Simulation summary

## alpha-cristobalite SiO2 (101) surface carrying 4.9 × 10¹⁴ single silanols/cm², band of the Si-O stretch of O bonded to Hf and Si (mixed with the Hf-O stretch of O bonded to Hf and Si; one mode per cell) at the reacting site after the step O-Hf(C5H5)(NMe2)(OH)* + H2O → O-Hf(C5H5)(OH)2* + HNMe2 (earlier: HfCp(NMe2)3 binds at O-H and loses NMe2 as HNMe2, then H2O replaces the grafted group's NMe2 with OH, releasing HNMe2), 1.6 nm² per periodic cell
DFT-PBEsol results
remark: the product may have lower forms
average bond length for the stretching mode: 1.610 Å